scandium oxide [No. 60], keeping the In2O3 lattice; DFT (PBEsol) (remark: doubtful); orientationally averaged effective hole mass (harmonic average): 1.283 m_e